r2SCAN gives danburite (CaSi2B2O8) (evaluated at temperature T = 600 K) an a-axis phonon thermal conductivity κ_ph of 4.1 W/mK, a κ_L,b of 4.0 W/mK and a κ_lat (c axis) of 3.6 W/mK. r2SCAN predicts that BaCuScS3 (Cmcm) (at 300 K) has an a-axis phonon thermal conductivity κ_ph of 4.3 W/mK, a κ_L,b of 2.4 W/mK and a κ_lat (c axis) of 2.8 W/mK. r2SCAN predicts that gamma-Ca2SiO4 (Pnma) (at 300 K) has an a-axis phonon thermal conductivity κ_ph of 5.3 W/mK, a κ_L,b of 8.1 W/mK and a κ_lat (c axis) of 8.9 W/mK. r2SCAN gives Ir3Si4 (Pnma) (evaluated at temperature T = 300 K) (remark: metallic, and in good metals electrons carry most of the heat; the lattice part leaves out scattering by electrons, so may be too high) an a-axis phonon thermal conductivity κ_ph of 7.7 W/mK, a κ_L,b of 9.6 W/mK and a κ_lat (c axis) of 8.3 W/mK.